Computed values

IrSb3 (space group Im-3), -2.4% biaxial strain in the (111) plane, other dimensions held; r2SCAN; strain-induced change in total energy 24.98 meV/atom; average in-plane stress (tensile positive) -6.968 GPa
CsRb2ReO4 (space group I-4), (001) biaxial strain, ε = +1.6%; MACE-MPA-0+D3(BJ) (machine-learned potential); strain-induced change in total energy 2.188 meV/atom; average in-plane stress (tensile positive) 0.982 GPa
Ti2Rh4SiGe (space group Cmmm), +1.5% biaxial strain in the (001) plane; PET-OMat-S (machine-learned potential); strain-induced change in total energy 7.989 meV/atom; average in-plane stress (tensile positive) 5.885 GPa
rutile tin dioxide, +4.5% shear, axes [001] and [110]; r2SCAN; strain-induced change in total energy 7.692 meV/atom; shear stress 4.505 GPa
tetragonal barium peroxide, uniaxially strained by -1.5% along [110]; LDA; strain-induced change in total energy 2.142 meV/atom; stress along the uniaxial loading direction (positive for tension) -3.038 GPa
cobalt distannide (CoSn2) (space group I4/mcm), uniaxially strained by +3% along [110]; CHGNet 0.3.0 (machine-learned potential); strain-induced change in total energy 1.465 meV/atom; stress along the uniaxial loading direction (positive for tension) 0.868 GPa
cubic boron arsenide, uniaxially strained by +3% along [001]; LDA; strain-induced change in total energy 9.413 meV/atom; stress along the uniaxial loading direction (positive for tension) 7.792 GPa
Pb3S2Se (space group C2/c), (001) biaxial strain, ε = -1.6%; r2SCAN; strain-induced change in total energy 3.620 meV/atom; average in-plane stress (tensile positive) -1.334 GPa
GaAlN2 (space group Pmc2_1), (001) biaxial strain, ε = -1%; MACE-MPA-0 (machine-learned potential); strain-induced change in total energy 2.952 meV/atom; average in-plane stress (tensile positive) -4.316 GPa
Cd8S6SeTe (space group R3m), +2% uniaxial strain along [0001]; PET-OMAD-S (machine-learned potential); strain-induced change in total energy 2.131 meV/atom; stress along the uniaxial loading direction (positive for tension) 1.315 GPa
VFe3 (space group Pm-3m), -0.5% uniaxial strain along [111]; CHGNet 0.3.0 (machine-learned potential); strain-induced change in total energy 0.185 meV/atom; stress along the uniaxial loading direction (positive for tension) -1.028 GPa
Sn2Ge5Si (space group P3m1), +3% uniaxial strain along [0001], other dimensions held; r2SCAN; strain-induced change in total energy 9.853 meV/atom; stress along the uniaxial loading direction (positive for tension) 4.014 GPa
NaLiTa2S4 (space group P-3m1), (0001) biaxial strain, ε = -1.5%; r2SCAN; strain-induced change in total energy 5.717 meV/atom; average in-plane stress (tensile positive) -3.744 GPa
Cd2SSe (space group R3m), -1.5% biaxial strain in the (0001) plane; PBEsol; strain-induced change in total energy 3.498 meV/atom; average in-plane stress (tensile positive) -1.396 GPa
CuGeF6 (space group P-1), (001) biaxial strain, ε = -1.5%; SevenNet-0 (machine-learned potential); strain-induced change in total energy 0.655 meV/atom; average in-plane stress (tensile positive) -0.576 GPa
wurtzite BeO (space group P63mc), +2% uniaxial strain along [11-20]; r2SCAN; strain-induced change in total energy 3.207 meV/atom; stress along the uniaxial loading direction (positive for tension) 7.770 GPa